Q: What does DFT-PBEsol give for a monoclinic Hg5S3Se2(100) slab in C2 (thickness t = 14.2 Å)?
A: The electron affinity is 5.13 eV.

Q: What does DFT-r2SCAN give for a neutral As-on-Ga antisite defect (As_Ga) (site 3 of 3) in triclinic In4Ga3PAs6 in P1 (28-atom supercell, referenced to the pure elements)?
A: The formation energy is 2.21 eV.

Q: What does DFT (LDA) give for an orthorhombic IrIn2O6(100) slab in Pnnm (thickness t = 10.0 Å) (remark: doubtful: it includes the strain energy of another functional's geometry)?
A: The surface energy is 0.92 J/m2.

Q: What does DFT-PBEsol give for a monoclinic Ba4PI5(100) slab in C2/m (thickness t = 10.1 Å)?
A: The surface energy is 0.09 J/m2.

Task: estimate the DFT-PBEsol result for an orthorhombic HfIrGe(100) slab in Pnma (thickness t = 9.7 Å).
Answer: work function 3.32 eV

Task: estimate the SCAN+rVV10 result for monoclinic Mg2PtAg2Pd in Pm.
Answer: density of states within about 0.4 eV of the Fermi level 0.291 states/eV per atom

Q: What does SOGGA give for the (110) surface of Ti2TaSb in P4/mmm (9.7 Å film)?
A: The density of states within about 0.2 eV of the Fermi level is 0.933 states/eV per atom.

Task: estimate the DFT-HSE06 result for Hf substituting for Nb in NbMo5 in C2/m (1 in 6).
Answer: density of states within about 0.4 eV of the Fermi level 0.450 states/eV per atom

Q: What does r²SCAN+SOC give for a neutral Si vacancy (9-fold site) in HfRh6Si4 in P-6m2 (33-atom cell)?
A: The density of states within about 0.4 eV of the Fermi level is 0.434 states/eV per atom.

Task: estimate the HSE12 result for the (010) surface of InAl3Sb4 in Cm (11.1 Å film).
Answer: calculated smallest direct gap 1.673 eV

Q: What does DFT-HSE06 give for a monoclinic Ag2Al(010) slab in Cm (thickness t = 7.3 Å)?
A: The work function is 4.27 eV.

Task: estimate the DFT-r2SCAN result for Ge at the P position (Ge_P) (site 4 of 8) in monoclinic InAl7P8 in Cm (1 in every 24 substituted).
Answer: lattice constant a 6.759 Å, lattice constant b 3.903 Å, lattice constant c 25.80 Å, mean distance from the doped site to its 4 nearest neighbours 2.464 Å and change in volume per atom 0.493 %

Q: What does AM05 give for trigonal Ir2Rh3Co5 in P3m1 (remark: doubtful: it includes the strain energy of another functional's geometry)?
A: The formation energy is 0.07 eV/atom.

Task: estimate the MGGAC result for Ge at the Ga position (Ge_Ga) (site 1 of 2) in monoclinic GaAl3As4 in Cm (1 in every 4 substituted) (remark: doubtful: the moment doesn't fit the electron count, so bands are partly filled on this k-mesh).
Answer: net spin moment of the cell 0.815 μB and largest spin moment on one atom 0.119 μB

Task: estimate the DFT-HSE06 result for trigonal Ti6NO2 in P-31m.
Answer: calculated band gap 0.00 eV

Q: What does DFT-PBEsol give for La at the Ba position (La_Ba) in tetragonal BaGa3Al4 in P4/mmm (1 in every 4 substituted)?
A: The density of states within about 0.4 eV of the Fermi level is 0.299 states/eV per atom.

Q: What does DFT-r2SCAN give for a neutral Si-on-Zr antisite defect (Si_Zr) in tetragonal ZrRu2Si2 in I4/mmm (25-atom supercell, referenced to the pure elements)?
A: The formation energy is 3.96 eV.

Task: estimate the DFT-PBEsol result for tetragonal Ga5As4Sb in I-4.
Answer: elastic Debye temperature 314.1 K

Q: What does TPSS give for Sb substituting for S in galena (PbS) in Fm-3m (6.25% Sb) (remark: doubtful)?
A: The net spin moment of the cell is 0.113 μB and the largest spin moment on one atom is 0.017 μB.

Q: What does DFT-r2SCAN give for a neutral Nb-on-Rh antisite defect (Nb_Rh) (site 1 of 4) in triclinic Nb3Rh7 in P-1 (supercell of 30 atoms)?
A: The mean outward shift of the defect site's first shell of neighbours is 0.031 Å and the largest shift of a host atom is 0.109 Å.

Q: What does DFT-PBEsol give for WMn2Ga in P4/mmm?
A: The volume is 12.5 Å³/atom.

Q: What does DFT-r2SCAN give for P at the Te position (P_Te) (site 2 of 2) in trigonal Cd5ZnS4Te2 in P3m1 (1 in every 8 substituted) (remark: doubtful: the moment doesn't fit the electron count, so bands are partly filled on this k-mesh)?
A: The calculated widest gap near the Fermi level is 0.228 eV and the calculated gap between filled and empty levels is 0.000 eV.

Q: What does DFT-PBEsol give for an orthorhombic Ga3AlP3As(100) slab in Pmm2 (thickness t = 9.7 Å)?
A: The ionization energy is 5.27 eV.

Q: What does TM give for Ag at the Pd position (Ag_Pd) in orthorhombic PdAl2 in Pnma (1 in every 8 substituted)?
A: The density of states within about 0.4 eV of the Fermi level is 0.251 states/eV per atom.